Simulation summary

trigonal palladium ditelluride [No. 164] by optB88-vdW (remark: without LO-TO splitting) → top optical phonon 181 cm-1
trigonal TiCu [No. 156] by MACE-MPA-0 (machine-learned potential) (remark: without LO-TO splitting) → top optical phonon 225 cm-1
cubic dicobalt phosphide [No. 225], biaxially strained by +1.5% in the (001) plane by PBEsol → lowest optical phonon at the zone centre (negative if imaginary) 288.1 cm⁻¹
AsMn2SbO6 [R3m], -3% biaxial strain in the (0001) plane by PBE (remark: doubtful) → energy relative to the unstrained cell 18.66 meV/atom
boron arsenide, two-dimensional crystal by HSE06@PBE → calculated band gap 1.18 eV
hexagonal NaMg14Nb [No. 187], +3% (11-20) biaxial strain, out-of-plane dimension fixed by PET-OMAD-S (machine-learned potential) → energy relative to the unstrained cell 10.44 meV/atom, mean in-plane stress, positive in tension 2.363 GPa
monoclinic SnCd3Se3Te [No. 6], fixed SnGe3Se3Te cell by rVV10 → density of states within about 0.2 eV of the Fermi level 0.180 states/eV per atom
orthorhombic WReO6 [No. 51] by MACE-MPA-0 (machine-learned potential) → volume 14.0 Å³/atom
cubic Mg2AgCd [No. 225], +1% axial strain in the [111] direction by LDA → volume 18.3 Å³/atom
cubic TlNaTiF6 [No. 216] by PBE → shear modulus (Hill average) 13.45 GPa, Young's modulus (Hill average) 35.28 GPa, elastic constant C11 52.86 GPa, elastic constant C12 20.31 GPa, elastic constant C44 11.84 GPa
Ga2SbCl [R-3m] by PET-OMat-S (machine-learned potential) → energy of formation -0.26 eV/atom
MoWO6 [P4mm], +2.4% biaxial strain in the (110) plane by PBEsol (remark: doubtful: the cells may differ in a second way, such as a distortion that only some of them made, so their differences needn't come from the stated change) → hole mass (harmonic mean over directions) 1.784 m_e, energy relative to the unstrained cell 16.70 meV/atom